Simulation summary

Within r²SCAN+rVV10, a loss peak (mostly the O-H stretch of OH bonded to Si) in the infrared difference spectrum (after less before, reacting groups only, field normal to the surface, 20 cm-1 line width) of the step O-H* + O-Ru(C5H5)* → (O)2Ru* + CpH (earlier: RuCp2 binds at O-H and loses Cp as CpH) on amorphous SiO2 with 4.1 OH/nm² (cell area 1.5 nm²) (remark: such values missed their lab check in r2SCAN+rVV10; one small patch, and a learned potential made the glass; the product may have lower forms) is found to have a harmonic wavenumber of 3845 cm-1.